DFT results

Formula; Functional; Remark; Log10 of the desorption rate constant in s⁻¹ (200 °C); Log10 of the desorption rate constant in s⁻¹ (300 °C); Log10 of the desorption rate constant in s⁻¹ (400 °C)
CO2 on the (001) face of Al/Cu-terminated η2-CuAl in the b < c < a setting; detailed balance with unit sticking on r2SCAN+rVV10//rev-vdW-DF2; the same calculation in rev-vdW-DF2 missed its lab check on binding energies; -0.6; 2.4; 4.5